Formula  Space group  System  Functional  Remark  Result  experiment
EuNiIn5 intermetallic  P4/mmm, no. 123  -  BEEF-vdW  -  largest atomic moment 6.83 μB; magnetisation 0.00 T; size of the spin polarisation at Fermi level 0.00 %; lead of parallel spins over the best other order -9 meV per magnetic atom  -
ZrHg intermetallic  P4/mmm, no. 123  -  r²SCAN  -  energy of formation -0.25 eV per atom  -
HfTeSe  P3m1  -  r2SCAN+D4  -  shear modulus 20 GPa; Young's modulus 48 GPa  -
Mg2Zn3SeS4  I-4m2, no. 119  -  DD-r2SCANH with spin-orbit coupling  -  theoretical band gap 4.22 eV  -
10H-carborundum  P3m1, no. 156  -  HSE  -  energy of formation -0.28 eV per atom  SiC (phase not stated): formation enthalpy = -15 kcal/mol (298 K)
Ba5Zn5In  P-6m2  (10-10) surface  r²SCAN  -  surface energy 0.53 J/m²  -
Hf5CSb3  P63/mcm  (11-20) surface  r²SCAN  -  work function 4.18 eV  -
gadolinium yttrium iron oxide (GdYFe2O6)  Pmc21, no. 26  Vac_Y^0, yttrium-rich environment  r²SCAN  -  defect formation energy 10.40 eV  -
Li2Cd3O4  C2/m  (001) surface  the study of adsorption in HSE06+D4 (starting from r2SCAN's structures)  at this coverage  adsorption energy of H by HSE06+D4 -0.10 eV  -
tantalum germanide (Ta2Ge)  Pnma, no. 62  -  DFT-LDA  -  density 14.81 g/cm³; energy above competing phases 10 meV/atom; states at Fermi level 0.37 per eV per atom  -
Y4Zn3In  R-3m  -  r²SCAN  -  shear modulus 37 GPa; Young's modulus 94 GPa  -
CaLaGa3O7  Cmm2  -  r2SCAN, of the electrons alone, at long wavelengths  -  birefringence 0.048; refractive index 1.859  -
lead magnesium cadmium oxide (PbMgCdO4)  Imma, no. 74  (1 2 1) surface, on: cation  r²SCAN  with the H2O split  adsorption energy of H2O on a metal or metalloid ion -2.37 eV  -
Fe2TiSi  Fm-3m  neutral Fe vacancy  r²SCAN  -  change of the net moment by a vacancy 0.00 μB  -
Ca2ZrTiO6  P21/m  -  TASK  -  theoretical excess of the least direct gap over the band gap in TASK 0.02 eV  -
sodium titanium oxide (Na4Ti5O12)  Cm, no. 8  Vac_Ti^0, titanium-rich environment  r²SCAN  -  defect formation energy 11.69 eV  -